First-principles data

r²SCAN gives ZnMgSb₂ (Pca2₁, orthorhombic) a magnetization M of 0.00 μB/atom.